Calculated properties

crystal  symmetry  method  remark  magnetic moment [μB/atom]
Li4Lu2O5  #65  DFT (r2SCAN)  -  0.00
MnSn4  I4/mmm  r2SCAN+rVV10  -  0.69
Sc2WO6  #150  DFT (r2SCAN)  -  0.00
Mn2Al  I4/mmm  r2SCAN+rVV10  -  0.00
Cu2ZnGeSe2S2  #31  DFT (r2SCAN)  -  0.00
ErV4Al8  I4/mmm  DFT (r2SCAN)  4f moments left out  0.00
SrMg5Al2  Immm  DFT (r2SCAN)  -  0.00
UO2F2  #166  HSE06+D3  -  0.00
Sc2Co2Al  #71  DFT (r2SCAN)  -  0.00
Mn4Co3Ni3Si2  #187  DFT (r2SCAN)  -  1.75
Zr2ZnC  #194  DFT (r2SCAN)  -  0.00
Cd2ZnSe3  #9  hybrid DFT (HSE06)  -  0.00
Tb2CI2  #164  optB86b-vdW  4f moments left out  0.00
Sc3CdN  #221  DFT (r2SCAN)  -  0.00
Ba2PtGe3  #191  DFT (r2SCAN)  -  0.00
NaTa3N5  Cmcm  DFT (r2SCAN)  -  0.00